DFT results

vitreous GeSe$_{2}$, reaction Se-Se + HCl → Se-Cl + H-Se of one molecule with one Se-Se bond, at one 2.4 Å bond picked for a low transition state, with the attacked Se bonded to 1 Ge and 1 Se, and the leaving Se to 1 Ge and 1 Se at an angle of 94° to the bond, at the transition state / r²SCAN+rVV10 (remark: a learned potential made the glass; the highest of 2 saddles) / Se(attacked)–Se(leaving) distance 3.71 Å / Se–Cl_mol distance at the attacked Se 2.77 Å / distance d(Cl–H) between the molecule's Cl and the H being transferred 3.75 Å / Se(leaving)–H(transferred) distance 1.48 Å